When the transition state of the gas-phase oxidative addition Rh(MeCp) + NH3 → RhH(MeCp)(NH2) (singlet-state reaction) is calculated with ωB97X-D3(BJ), the magnitude of the imaginary vibrational frequency is 1164 cm-1 and the sum of Hirshfeld charges on the atoms of the first reactant is 0.09 e. We ran ωB97X-D3(BJ) on the TS of the ligand exchange SiH2Cl2(g) + Zn(C2H5)2(g) → SiHCl2CH2CH3(g) + ZnH(C2H5)(g) (singlet-state reaction) and found that its magnitude of the imaginary vibrational frequency is 96 cm-1, its Si–Zn distance for the extra bond between the two reactants is 2.53 Å, its Si-Zn Mayer bond order (extra bond between the reactants) is 0.33 and its sum of Hirshfeld charges on the atoms of the first reactant is -0.24 e. When the transition state of the gas-phase reaction Si(CH3)2(N(CH3)2)2 + SiH(OSiH3)3 → SiH(CH3)2(N(CH3)2) + Si(OSiH3)3(N(CH3)2) (singlet path; second reactant: a molecular model of a hydride; surface modeled: silica) is calculated with ωB97X-D3(BJ), the magnitude of the imaginary vibrational frequency is 138 cm-1 and the sum of Hirshfeld charges on the atoms of the first reactant is 0.12 e. We ran ωB97X-D3(BJ) on the transition state of the gas-phase oxidative addition IrCp(CO) + HCl → IrHCpCl(CO) (triplet channel) and found that its magnitude of the imaginary vibrational frequency is 263 cm-1, its sum of Hirshfeld charges on the atoms of the first reactant is 0.27 e and its excess of spin-up over spin-down electrons on the first reactant's atoms is 1.38. We ran ωB97X-D3(BJ) on the activated complex through which HI oxidatively adds to Ni(PF3)3 in the gas phase to yield NiHI(PF3)3 (singlet pathway, elementary step 2 of 2) and found that its magnitude of the imaginary vibrational frequency is 161 cm-1 and its sum of Hirshfeld charges on the atoms of the first reactant is 0.08 e. We ran ωB97X-D3(BJ) on the transition state of the gas-phase ligand exchange Co(acac)2 + AlH3 → CoH(acac) + AlH2(acac) (quartet path, step 2 of 2; acac: acetylacetonate) and found that its magnitude of the imaginary vibrational frequency is 84 cm-1, its Co–Al distance for the extra bond between the two reactants is 2.47 Å, its Co-Al Mayer bond order (extra bond between the reactants) is 0.42, its Co–H distance for the extra bond between the two reactants is 1.84 Å, its Co-H Mayer bond order (extra bond between the reactants) is 0.35 and its sum of Hirshfeld charges on the atoms of the first reactant is 0.05 e. We ran ωB97X-D3(BJ) on the transition state of the gas-phase reaction Mo(CO)5 + Si(OH)(CH3)(OSiH3)2 → MoH(OSi(CH3)(OSiH3)2)(CO)5 (singlet path; second reactant: a molecular model of a silanol beside a methyl; surface modeled: a low-k organosilicate) and found that its magnitude of the imaginary vibrational frequency is 1191 cm-1, its C–H distance for the extra bond between the two reactants is 1.67 Å, its C-H Mayer bond order (extra bond between the reactants) is 0.21 and its sum of Hirshfeld charges on the atoms of the first reactant is 0.30 e. We ran ωB97X-D3(BJ) on the saddle point for the gas-phase Rh(CH2CHCH2)(CO)2 + HI → RhI(CO)2 + CH3CHCH2 protonolysis reaction (singlet pathway, elementary step 1 of 2) and found that its magnitude of the imaginary vibrational frequency is 168 cm-1, its Rh–H distance for the extra bond between the two reactants is 1.67 Å, its Rh-H Mayer bond order (extra bond between the reactants) is 0.45 and its sum of Hirshfeld charges on the atoms of the first reactant is 0.15 e. We ran ωB97X-D3(BJ) on the transition state of the gas-phase oxidative addition Ru(tmm)(CO)2 + CH3OH → RuH(CH3O)(tmm)(CO)2 (singlet path; tmm: trimethylenemethane) and found that its magnitude of the imaginary vibrational frequency is 835 cm-1, its C–H distance for the extra bond between the two reactants is 1.88 Å, its C-H Mayer bond order (extra bond between the reactants) is 0.17 and its sum of Hirshfeld charges on the atoms of the first reactant is 0.22 e. We ran ωB97X-D3(BJ) on the transition state of the gas-phase reaction Hf(MeCp)2(CH3)2 + HOSiH2OSiH2OH → Hf(OSiH2OSiH2OH)(MeCp)(CH3)2 + MeCpH (singlet path; second reactant: a molecular model of a pair of neighbouring silanols; surface modeled: silica; MeCpH: 1-methylcyclopentadiene) (remark: another of the model's groups binds in the highest saddle, which may lie too low) and found that its magnitude of the imaginary vibrational frequency is 1101 cm-1, its Hf–O distance for the extra bond between the two reactants is 2.35 Å, its Hf-O Mayer bond order (extra bond between the reactants) is 0.36, its C–H distance for the extra bond between the two reactants is 1.93 Å, its C-H Mayer bond order (extra bond between the reactants) is 0.13 and its sum of Hirshfeld charges on the atoms of the first reactant is -0.03 e. When the TS of the ligand exchange WOF4(g) + Zn(C2H5)2(g) → WO(C2H5)F3(g) + Zn(C2H5)F(g) (singlet-state reaction) is calculated with ωB97X-V, the magnitude of the imaginary vibrational frequency is 77 cm-1, the F–Zn distance for the extra bond between the two reactants is 2.22 Å, the F-Zn Mayer bond order (extra bond between the reactants) is 0.17 and the sum of Hirshfeld charges on the atoms of the first reactant is -0.20 e. We ran ωB97X-D3(BJ) on the transition state of the gas-phase reaction Al(CH3CH(CH3)O)(CH3)2 + Si(NH2)(OSiH3)3 → Al(NHSi(OSiH3)3)(CH3CH(CH3)O)(CH3) + CH4 (singlet path; second reactant: a molecular model of an amino group on oxide; surface modeled: silicon oxynitride) and found that its magnitude of the imaginary vibrational frequency is 1514 cm-1, its Al–H distance for the extra bond between the two reactants is 1.78 Å, its Al-H Mayer bond order (extra bond between the reactants) is 0.22 and its sum of Hirshfeld charges on the atoms of the first reactant is 0.05 e.